Computed values

| Compound | Space group | System | Functional | Remark | Formation enthalpy [eV atom⁻¹] |
|---|---|---|---|---|---|
| CdAc$_2$O$_4$ | I4/mmm | - | PBEsol | - | -2.54 |
| Sc$_2$SnS$_4$ | Cmcm | - | MACE-MPA-0 (machine-learned potential) | - | -1.46 |
| AgInTeS | I2$_1$2$_1$2$_1$ | - | PBEsol | - | -0.30 |
| Mg$_3$LaZr$_2$ | P4/mmm | - | PBEsol | - | 0.06 |
| Co4PtSi5 | P4/m | - | SOGGA | doubtful: it includes the strain energy of another functional's geometry | -0.55 |
| C$_{10}$H$_{10}$F$_4$N$_2$Zn | P2$_1$/c | - | rVV10 | - | -0.57 |
| ordered GaTe$_{0.5}$S$_{0.5}$ | P-6m2 | P3m1 order with 0% unlike pairs | MACE-MPA-0+D3(BJ) (machine-learned potential) | - | -0.47 |
| HfWN | P4/nmm | - | LDA | - | -1.42 |
| Sn$_3$Ge$_{12}$Pb | P3m1 | - | BLYP | - | 0.08 |
| Li$_2$CdSiS$_2$Te$_2$ | C2 | - | HSE06 | - | -0.84 |
| Na$_2$CaSiSe$_4$ | I-42m | - | WC | - | -1.16 |
| Nb3Mo3GaGe | R3 | - | PET-OMAD-S (machine-learned potential) | - | -0.26 |